Simulation summary

Formula & Symmetry & System & Method & Result \\
\hline
tetragonal Ti2GeO6 & P42/mnm & - & r2SCAN+rVV10 & computed least direct gap 1.76 eV \\
Ag2TiSnO6 & C2 & - & r2SCAN+rVV10 & computed least direct gap 0.79 eV \\
rhombohedral Ba3Ir2O9 & R-3c & - & r²SCAN & largest atomic moment 0.95 μB; magnetisation 0.00 T; lead of parallel spins over the best other order -80 meV per magnetic atom \\
orthorhombic Nb2MnB4(015) & Immm & - & r²SCAN & surface energy 2.7 J/m² \\
orthorhombic GaO & Pbca & no spin & r²SCAN & volume 14 Å³ per atom \\
Mg5Se3 & P-3m1 & - & r2SCAN+rVV10 & formation energy -0.9 eV per atom \\
Ti2CrSn4 & P-1 & - & r²SCAN & formation energy -0.1 eV per atom \\
tetragonal K2Ba2OTe2 & I4/mmm & - & GW (G0W0 from HSE06) & computed band gap 4.3 eV \\
triclinic InAlNbSe5 & P-1 & - & r2SCAN+rVV10 & volume 24 Å³ per atom \\
monoclinic Zr2Te3F2 & P21 & - & r2SCAN+rVV10 & density 5.59 g/cm³; energy above competing phases 62 meV/atom; cohesive energy 5.11 eV/atom; states at Fermi level 0.13 per eV per atom \\
orthorhombic YRh & Cmcm & - & r²SCAN & density 7.57 g/cm³; cohesive energy 5.59 eV/atom; states at Fermi level 0.18 per eV per atom \\
ScSbS3 & R3c & - & r2SCAN+rVV10 & net magnetic moment 0.0 μB per atom \\